Sr5Ge2N6 (space group C2/c) by r2SCAN -> energy of formation -0.80 eV/atom
ZnNa2S2 (space group Ibam) by r2SCAN -> energy of formation -1.18 eV/atom
Ga3MgCe (space group I-4m2) by r2SCAN+rVV10 -> energy of formation -0.51 eV/atom
Nb4ScCu8Y3Sr8O32 (space group P1) by r2SCAN+U -> energy of formation -2.69 eV/atom
YInSe3 (space group Pnma) by r2SCAN+rVV10 -> energy of formation -1.35 eV/atom
V2InO5 (space group Cmcm) by r2SCAN -> energy of formation -2.36 eV/atom
RuNi7O16 (space group P-3m1) by r2SCAN+U+rVV10 -> energy of formation -0.70 eV/atom
MgLuKSe3 (space group Cmcm) by HSEsol -> energy of formation -1.70 eV/atom
SiBr2F2 (space group C2/c) by r2SCAN+rVV10 -> energy of formation -2.12 eV/atom
NiBa3 (space group Cmmm) by r2SCAN -> energy of formation 0.08 eV/atom
Ba4ZnO (space group C2/m) by r2SCAN -> energy of formation -0.87 eV/atom
In2MgGeN4 (space group Pmn21) by r2SCAN -> energy of formation -0.40 eV/atom
SnAlMg14 (space group P-6m2) by r2SCAN -> energy of formation -0.01 eV/atom
Ag3SbO4 (space group P-43n) by r2SCAN -> energy of formation -0.64 eV/atom
GST124 (space group R3m) by HSE06+D3 -> energy of formation -0.11 eV/atom; vs observed: GeSb2Te4 (layered tetradymite-like, R-3m): formation enthalpy = -79.14 kJ/mol (298 K, silver-saturated, extrapolated from 455-505 K, EMF of galvanic cells)
Y16LiSi31 (space group Fmm2) by r2SCAN -> energy of formation -0.57 eV/atom